Simulation summary

FeCo₃B₄ (Pm) by DFT (r2SCAN) → lattice parameter along the a axis 3.922 angstrom, b lattice parameter 3.012 angstrom, lattice constant c 5.199 angstrom, β angle of the conventional unit cell 90.88 degrees
tetragonal WO₃ (P4/ncc) by r2SCAN+rVV10 → calculated widest band gap in the vicinity of the Fermi level 1.560 eV, calculated gap between the highest occupied and lowest unoccupied levels 1.560 eV; vs measured: WO3 (γ, monoclinic I): band gap = 2.6 eV (298 K)
Ti2NbFe (Cmmm) by DFT (r2SCAN) → DOS near EF (about ±0.4 eV) 0.785 states/eV per atom, modulus of rigidity (Hill average) 59.32 GPa, VRH Young's modulus 158.9 GPa, isotropic Poisson ratio (VRH) 0.339, longitudinal wave speed cL in a polycrystal 6.036 km/s, polycrystalline transverse sound velocity 2.976 km/s
KBiO3 (Pn-3) by DFT (PBEsol) → calculated widest band gap in the vicinity of the Fermi level 0.750 eV, calculated gap between the highest occupied and lowest unoccupied levels 0.750 eV; vs measured: KBiO3 (phase not stated): band gap = 2.04 eV
WC-type ZrTe, W replacing Zr, 1 in 18 by PET-OMAD-S (machine-learned potential) → ΔE_sub 4.15 eV
MgCrIn₅ (P4/mmm), Mn replacing Cr, 1 in 4 by DFT (PBEsol) → lattice parameter along the a axis 4.599 angstrom, lattice constant c 7.564 angstrom, ⟨dNN⟩ (dopant site, 8-fold coordination) 2.740 angstrom, relative change in volume per atom -0.098 %
CaCu₄Zn₂ (I4/mmm) by DFT (r2SCAN) → average volume per atom 14.7 Å3/atom
MgSnO₂ (Aem2), neutral Sn vacancy, 32-atom cell, from the pure elements by DFT (LDA) (remark: doubtful: it includes the strain energy of another functional's geometry) → ΔEf 1.12 eV
Pd2Bi (Cmc21) by HISS → DOS near EF (about ±0.4 eV) 0.246 states/eV per atom
PdPtSb₂(101̄0) surface (P3̄m1), 10.7 Å film by rev-vdW-DF2 (remark: doubtful: it includes the strain energy of another functional's geometry) → surface energy σ 0.85 J m-2
CaZnSn(101̄0) surface (P6₃mc), 4.0 Å film by hybrid DFT (HSE06) → work function φ 3.38 eV
AgBF₅ (P4/n), O replacing F (2-fold site), 5% O by HSE12s → DOS near EF (about ±0.4 eV) 0.263 states/eV per atom
ordered AlAs₀.₇₅Sb₀.₂₅ (I4̄2m), S replacing As (site 1 of 2), 1 in 15 by DFT (LDA) (remark: doubtful: it includes the strain energy of another functional's geometry) → ΔE_sub 0.04 eV
L12 YPd3 (Pm-3m), (111) surface, 11.7 Å film by DFT (r2SCAN) → surface energy σ 1.50 J m-2
Zr₂FePd₉ (P4/mmm) by PBEsol+DMFT → largest screened d-shell local moment in the paramagnetic phase 3.002 μ_B, largest instantaneous d-shell magnetic moment 3.090 μ_B
Hf₃Rh₂Al₃ (P6̄2m), neutral H in an interstitial position, 24-atom cell, from the pure elements by rMS-RPBEl (remark: doubtful: it includes the strain energy of another functional's geometry) → ΔEf 0.10 eV